DFT results

transition-state theory on HSE06-D3(BJ)//r²SCAN+rVV10 run on amorphous SiO2 surface bearing 4.1 OH groups per nm², reaction MoOF4 → MoOF3* + F* at a full inhibitor layer of acetic acid (bound by AcOH + OH* → C2H3O2* + H2O; 3.4 per nm²), lateral cell area 1.45 nm², under 10 Pa of gas (remark: not checked against measurements; one patch of a glass that a learned potential made; the product can fall back, so it assumes a further step that takes 1 s; the slab has a lower form; with estimated vibrations) finished: common logarithm of the net per-site reaction rate in s⁻¹ at 250 °C, competition from other reactions ignored = -17.9, common logarithm of the net per-site reaction rate in s⁻¹ at 400 °C, competition from other reactions ignored = -17.0, common logarithm of the net per-site reaction rate in s⁻¹ at 550 °C, competition from other reactions ignored = -16.4
transition-state theory on r²SCAN+rVV10 run on clean W(110) surface, reaction MoCl5 → MoCl4* + Cl* at a full inhibitor layer of C6H6 (bound by C6H6 → C6H5* + ½ H2; 2.7 per nm²), lateral cell area 1.48 nm², under 10 Pa of gas (remark: not checked against measurements; each molecule is taken to wait as the bound ion; from a constrained structure, not a true saddle; the adsorbed precursor is ionized, so this holds only at about one per cell; the inhibitors move aside, over an unknown barrier; the product can fall back, so it assumes a further step that takes 1 s; the rate leaves out the wait in a deeper state, so may be far too fast; the top may be a constrained point on the way into the layer; with estimated vibrations) finished: common logarithm of the net per-site reaction rate in s⁻¹ at 250 °C, competition from other reactions ignored = 2.3, common logarithm of the net per-site reaction rate in s⁻¹ at 400 °C, competition from other reactions ignored = 1.3, common logarithm of the net per-site reaction rate in s⁻¹ at 550 °C, competition from other reactions ignored = -1.2
transition-state theory on optB88-vdW//r²SCAN+rVV10 run on clean Ru(0001) surface, reaction Ru(cymene)(chd) → Ru(cymene)* + chd* (Ru(cymene)(chd) = (1,3-cyclohexadiene)(p-cymene)ruthenium) at a full inhibitor layer of butanethiol (bound by BuSH → C4H9S* + ½ H2; 5.7 per nm²), lateral cell area 1.57 nm², under 10 Pa of gas (remark: not checked against measurements; a surface atom is drawn up, over an unknown barrier; from a constrained structure, not a true saddle; its electronic state is in doubt; the final products' energy is unknown; with estimated vibrations) finished: common logarithm of the net per-site reaction rate in s⁻¹ at 150 °C, competition from other reactions ignored = -90.0, common logarithm of the net per-site reaction rate in s⁻¹ at 250 °C, competition from other reactions ignored = -73.3, common logarithm of the net per-site reaction rate in s⁻¹ at 350 °C, competition from other reactions ignored = -62.0
transition-state theory on HSE06-D3(BJ)//r²SCAN+rVV10 run on amorphous Si3N4 with 4.3 NH2 and 4.3 NH per nm², reaction [C5HF6O2]* + MoO2Cl2 → Cl* + [C5HF6O2]MoO2Cl at a full inhibitor layer of hexafluoroacetylacetone (enol) (bound by Hhfac + NH2* → C5HO2F6* + NH3; 1.7 per nm²), 1.16 nm² cell, gas at 10 Pa (remark: not checked against measurements; its edge-sharing tetrahedra may be unusually reactive; one patch of a glass that a learned potential made; the slab has a lower form; with estimated vibrations) finished: common logarithm of the net per-site reaction rate in s⁻¹ at 250 °C, competition from other reactions ignored = -15.3, common logarithm of the net per-site reaction rate in s⁻¹ at 400 °C, competition from other reactions ignored = -12.1, common logarithm of the net per-site reaction rate in s⁻¹ at 550 °C, competition from other reactions ignored = -10.1